DFT results

1. tetragonal RbCo4O8 [I4/m]: DFT-r2SCAN (remark: the magnetic order is undecided) magnetization M 0.00 μB/atom